First-principles data

the surface reaction N2H4* + Cl* ⟶ NH2NH* + HCl* on the Mo(321) slab was studied in r2SCAN+rVV10//rev-vdW-DF2 (remark: not checked against measurements), where its ΔE of reaction with adsorbates at infinite separation equals 1.76 eV. The reaction [C6H4N3]* + Mo(CO)6 → [C6H4N3]Mo(CO)5* + CO at a full inhibitor layer of benzotriazole (bound by benzotriazole + OH* → C6H4N3* + H2O; 3.6 per nm²), less one molecule per cell, on amorphous Al2O3 with 7.2 OH/nm² (supercell area of 1.11 nm²) was studied in r2SCAN+rVV10 (remark: not checked against measurements; one patch of a glass that a learned potential made; the slab has a lower form), where its E(adsorbed products) − E(separated reactants) equals -0.18 eV and its reaction energy from the separated reactants to the separated products equals 0.00 eV. (CH3)3CNH2* → (CH3)3CNH* + H* on the Si-terminated TaSi2(10-12) surface was studied in rev-vdW-DF2 (remark: not checked against measurements), where its ΔE of reaction with adsorbates at infinite separation equals -0.69 eV. Within r2SCAN+rVV10//rev-vdW-DF2, the CCN* → CN* + C* step on the tetragonal MoSi2(112) surface with Si termination (remark: not checked against measurements; the surface itself rearranges) is found to have a ΔE of reaction with adsorbates at infinite separation of 1.13 eV. Within r2SCAN+rVV10//rev-vdW-DF2, the reaction cyclo[CH(SiH2)CHCHCHCH]* → (Cp)* + SiH2* on Ni/Si-terminated NiSi(010) (axes b < a < c) (remark: not checked against measurements) is found to have a ΔE of reaction with adsorbates at infinite separation of -0.47 eV. Within RPBE//rev-vdW-DF2, the dissociation of adsorbed OSiO into adsorbed SiO and O on Ir(111) (remark: not checked against measurements) is found to have a ΔE of reaction with adsorbates at infinite separation of 0.06 eV. Within HSE06-D3(BJ)//r2SCAN+rVV10, the reaction SiHCl(g) → SiHCl* (addition to dangling bonds; one Si atom bonds to the bare site) at a bare Si atom at a step's edge on otherwise H-covered 4H-SiC(000-1) with bilayer steps (a neighbouring Si bears H, 2.62 nm² cell) (remark: not checked against measurements) is found to have a reaction energy relative to the separated reactants of -2.60 eV. SiCl2I* → SiCl2* + I* on the Si-terminated CoSi2(111) surface was studied in optB88-vdW//rev-vdW-DF2 (remark: not checked against measurements), where its ΔE of reaction with adsorbates at infinite separation equals -0.30 eV. The reaction H* + H* → H2(g) (recombinative desorption) at the two atoms of one dimer (Si-H and Sn-H) on H-covered Si(001)-2×1 (2.36 nm² cell) was studied in rev-vdW-DF2//r2SCAN+rVV10 (remark: not checked against measurements; the surface rearranged as it relaxed), where its ΔE to the non-interacting products (reaction energy) equals 1.17 eV, its energy change of reaction up to the adsorbed products equals 1.10 eV and its energy needed to release the adsorbed product into the gas phase equals 0.07 eV. CH2CHCH2* → CH2CHCH* + H* on Si-precovered Co/Si-terminated CoSi(100) (13.7 Si/nm²) (A = 1.17 nm²) was studied in optB88-vdW//rev-vdW-DF2 (remark: not checked against measurements; the surface itself rearranges; the layer rearranges into a higher form than its reference, and a lower one may exist), where its ΔE of reaction with adsorbates at infinite separation equals 0.03 eV. Within ωB97M-V//r2SCAN+rVV10, the reaction RuCpEt(CO)2 → Ru(C5H5)Et(CO)* + CO (RuCpEt(CO)2 = dicarbonyl(cyclopentadienyl)(ethyl)ruthenium) at a full inhibitor layer of (dimethylamino)trimethylsilane (bound by SiMe3(NMe2) + H* → SiC3H9* + C2H7N; 0.7 per nm²) on methylated amorphous SiO2 (a model of SiOCH), with 2.8 Si-CH3 and 1.4 OH per nm² (1.45 nm² cell) (remark: not checked against measurements; one patch of a glass that a learned potential made; the slab may have a lower form) is found to have an E(adsorbed products) − E(separated reactants) of 0.94 eV. Within RPBE//rev-vdW-DF2, the reaction Ru(C2H5)Cp(CO)2* + O* → Ru(cyclo[CCHCHCHCH])(C2H5)(CO)2* + OH* on Ru(0001) (remark: this method puts whole depositions too far uphill; a ligand is bound by another atom than usual) is found to have a ΔE of reaction with adsorbates at infinite separation of -0.46 eV. Within HSE06-D3(BJ)//r2SCAN+rVV10, the reaction MoCl5 → MoCl4* + Cl* at a full inhibitor layer of bis(dimethylamino)dimethylsilane (bound by SiMe2(NMe2)2 + 2 H* → SiC4H13N* + C2H7N; 2.0 per nm²) on amorphous WO3 with 4.1 OH per nm² (a model of tungsten's native oxide) (1.46 nm² cell) (remark: not checked against measurements; a product has no bond to the surface, and might desorb; one patch of a glass that a learned potential made; other bonds change too; the reference layer relaxed to a lower form) is found to have an E(adsorbed products) − E(separated reactants) of -1.50 eV. CH3* → CH2* + H* on the Al-terminated Al3Ti(110) surface was studied in r2SCAN+rVV10//rev-vdW-DF2 (remark: not checked against measurements), where its ΔE of reaction with adsorbates at infinite separation equals 0.12 eV. Within optB88-vdW//rev-vdW-DF2, the fragmentation of adsorbed W(CO)6 into W(CO)5 and CO adspecies on Si-terminated t-WSi2(112) (remark: this method puts whole depositions too far uphill) is found to have a ΔE of reaction with adsorbates at infinite separation of -0.29 eV. Within rev-vdW-DF2//r2SCAN+rVV10, the reaction BCl3(g) → BCl2* + Cl* (dissociative adsorption) at neighbouring atoms of two dimers in one row (bare Ge and bare Ge) on otherwise H-terminated Si(001)-(2×1) (surface supercell of 2.36 nm²) (remark: not checked against measurements) is found to have a reaction energy relative to the separated reactants of -1.72 eV. Within HSE06-D3(BJ)//r2SCAN+rVV10 with a ωB97M-V cluster correction, the etch step (*Ge)(*Si)SiF2 + F(g) → (*Si)SiF3 + *Ge• (F• breaking the Si-Ge back bond, from the Si side; once the site has reacted with 1 F2; Ge in place of one of the site's Si neighbours) on F-terminated Si(100)-(2×1), one F per dimer atom (cell area 1.18 nm²) (remark: not checked against measurements; the path was followed in a higher electronic state) is found to have a reaction energy from the separated reactants to the product of -4.15 eV. The reaction H2(g) + Br* → H* + HBr(g) (exchange with a surface group; the two bonds swap partners) at a surface Ge atom on bromine-terminated Ge(111) surface (surface supercell of 1.25 nm²) was studied in HSE06-D3(BJ)//r2SCAN+rVV10 (remark: not checked against measurements), where its reaction energy from separated reactants to separated products equals 0.72 eV, its E_rxn with the gaseous product still adsorbed, relative to the separated reactants equals 0.43 eV and its energy needed to release the adsorbed product into the gas phase equals 0.30 eV. The reaction [C2H5O]* + HfI4 → I* + [C2H5O]HfI3 at a full inhibitor layer of ethanol (bound by EtOH → C2H5O* + ½ H2; 6.7 per nm²), less one molecule per cell, on bare W(110) slab (supercell area of 1.48 nm²) was studied in rev-vdW-DF2//r2SCAN+rVV10 (remark: not checked against measurements; the reference layer relaxed to a lower form; the separated products may be too high), where its reaction energy from the separated reactants to the separated products equals -1.02 eV. the reaction CCHCC* → CHC* + C2* on Co(0001) was studied in optB88-vdW//rev-vdW-DF2 (remark: not checked against measurements), where its ΔE of reaction with adsorbates at infinite separation equals 0.24 eV. CH3C(C)(CH3)NH2* → CH3C(C)CH3* + NH2* on Ni(111) was studied in RPBE//rev-vdW-DF2 (remark: not checked against measurements), where its ΔE of reaction with adsorbates at infinite separation equals -0.16 eV. Within HSE06-D3(BJ)//r2SCAN+rVV10, the reaction [C4H9O3P]H* + MoO2Cl2 → [C4H9O3P]MoO2Cl* + HCl at a full inhibitor layer of butylphosphonic acid (bound by BuPO3H2 + OH* → PC4H10O3* + H2O; 3.4 per nm²), less one molecule per cell, on a-MoO3 surface (4.1 OH nm⁻²) representing the native oxide of molybdenum (supercell area of 1.46 nm²) (remark: not checked against measurements; a structure isn't fully relaxed; one patch of a glass that a learned potential made; the reference layer relaxed to a lower form) is found to have a reaction energy from the separated reactants to the separated products of -0.29 eV. the reaction Al(CH3CH(CH2)CH3)(Me-amd)* → Al(Me-amd)* + CH3CH(CH2)CH3* on Al-terminated RuAl(100) (Me-amd: N,N'-dimethylacetamidinate) was studied in r2SCAN+rVV10//rev-vdW-DF2 (remark: this method puts whole depositions too far uphill), where its ΔE of reaction with adsorbates at infinite separation equals 0.56 eV. the AlClF2* → AlF2* + Cl* step on the Al-terminated γ-TiAl(110) slab was studied in RPBE//rev-vdW-DF2 (remark: this method puts whole depositions too far uphill), where its ΔE of reaction with adsorbates at infinite separation equals 0.40 eV.